Simulation summary

As substituting for Se (site 1 of 3) in Cd3HgSe4 in Pmn21 (1 in 16) was studied in DFT-HSE06 (remark: doubtful: it includes the strain energy of another functional's geometry), where its substitution energy E_sub equals 2.38 eV.
Within DFT-r2SCAN, Ag2KPSe4 in I-42m, No. 121 is found to have a ΔHf of -0.48 eV atom⁻¹.
Within DFT-HSE06, Hf substituting for Zr (site 2 of 2) in Zr4AuC2As in P-6m2 (1 in 16) is found to have a density of states within about 0.4 eV of the Fermi energy of 0.404 states/eV per atom.
CoRu3WSi5 in P4mm, No. 99 was studied in DFT-PBEsol, where its B0 equals 258 GPa.
A neutral vacancy on the platinum sublattice (site 2 of 4) in GaPt7Ca2Si3 in I-4m2, No. 119 (26-atom simulation cell) was studied in DFT-r2SCAN, where its density of states within about 0.4 eV of the Fermi energy equals 0.271 states/eV per atom.
A neutral vacancy on the carbon sublattice (next to 5 Ti and 1 V) in VTi5C3N3 in Pm, No. 6 (relative to the pure elements, supercell of 24 atoms) was studied in DFT-HSE06 (remark: doubtful: it includes the strain energy of another functional's geometry), where its formation energy E_f equals 1.03 eV.
A film with its surfaces parallel to the (001) planes of Sn6Ir4Zr (≈10-Å-thick layer with the outermost Sn substituted by Si, indices in the ordered crystal's lattice basis) was studied in DFT-PBEsol, where its mean nearest-neighbour (NN) spacing equals 2.542 Å, its thickness t measured between outermost atomic centres equals 8.467 Å and its nearest-neighbour distance from a substitution site to the rest of the slab equals 2.420 Å.
A niobium-on-cobalt substitution in delafossite CoPdO2 in R-3m, No. 166 (25% Nb doping) was studied in BEEF-vdW (remark: doubtful: the average over energy may be far from the value at the Fermi level itself, and can even change the other way), where its density of states within about 0.4 eV of the Fermi energy equals 0.460 states/eV per atom.
Within PET-MAD-S 1.6 (machine-learned potential), Y2ScIrGa3Ge2 in Amm2 is found to have a ΔHf of -0.91 eV atom⁻¹.
BiCoO3 in Pnma was studied in vdW-DF-cx, where its density of states within about 0.4 eV of the Fermi energy equals 0.485 states/eV per atom.
Pd6MnCoPt2Ni14 in Fmm2 was studied in PET-OMat-S (machine-learned potential), where its B0 equals 160 GPa.
Within DFT-r2SCAN, a nickel-on-bismuth substitution in monoclinic TaBiBa2O6 (1 out of 4) (remark: doubtful: the moment doesn't fit the electron count, so bands are partly filled on this k-mesh) is found to have a total spin magnetic moment of the cell of 1.909 μ_B and a max. atomic spin moment ms of 1.710 μ_B.
Neutral cobalt on the yttrium site in Co3Y2Ge in R-3m, No. 166 (24-atom simulation cell) was studied in DFT-r2SCAN, where its degree of spin polarisation around EF equals -25.40 %, its total spin magnetic moment of the cell equals 12.26 μ_B and its max. atomic spin moment ms equals 1.760 μ_B.
The (100) surface plane of CoTa2Si2 in C2/m, No. 12 (t_film = 16.8 Å) was studied in DFT-PBEsol, where its density of states within about 0.2 eV of the Fermi energy equals 0.606 states/eV per atom.
Neutral aluminum on the indium site in AlInScN3 in C2/c, No. 15 (36-atom simulation cell) was studied in DFT-r2SCAN, where its mean radial shift ⟨Δr⟩ of the defect's first neighbours (negative if inward) equals -0.141 Å and its largest displacement of a host atom equals 0.193 Å.
A neutral sulfur self-interstitial in Pb4SSe3 in Pmm2, No. 25 (32-atom simulation cell) was studied in DFT-HSE06, where its calculated largest eigenvalue gap in the neighborhood of the Fermi level equals 0.607 eV and its calculated ε(lowest unoccupied) − ε(highest occupied) equals 0.607 eV.
A neutral vacancy on the sulfur sublattice in Ca4Sb2S in I-42d, No. 122 (relative to the pure elements, supercell of 28 atoms) was studied in MACE-MPA-0 (machine-learned potential), where its formation energy E_f equals 4.16 eV.
The (001) surface plane of Al2Pd5 in C2/c, No. 15 (t_film = 3.6 Å) was studied in DFT-r2SCAN, where its surface formation energy equals 1.67 J m⁻².
A bismuth-on-sulfur substitution (site 3 of 4) in Pt4S4Se3Te in Pm, No. 6 (1 out of 8) was studied in DFT (LDA) (remark: doubtful: it includes the strain energy of another functional's geometry), where its substitution energy E_sub equals 0.87 eV.
Within BEEF-vdW, Pb substituting for Al in InAlTe3 in R3m (1 in 7) (remark: doubtful: the result may have an error that comes from the set-up or the analysis) is found to have a density of states within about 0.4 eV of the Fermi energy of 0.356 states/eV per atom.
Within DFT-r2SCAN, neutral fluorine at an interstitial site in Zn5CdSeTe5 in P3m1, No. 156 (36-atom simulation cell) is found to have a largest displacement of a host atom of 0.301 Å.
The (10-11) surface of Ta2Mo5 in R-3m (7.6 Å film) was studied in MGGAC, where its density of states within about 0.2 eV of the Fermi energy equals 0.826 states/eV per atom.
Within DFT-r2SCAN, the (11-20) surface of GaAlP2 in R-3m (3.8 Å film) is found to have an E_vac − E_VBM of 5.25 eV.
A two-dimensional crystal of MoSnSe4 in Cm, No. 8 (1-layer) was studied in DFT-HSE06, where its density of states within about 0.2 eV of the Fermi energy equals 0.232 states/eV per atom.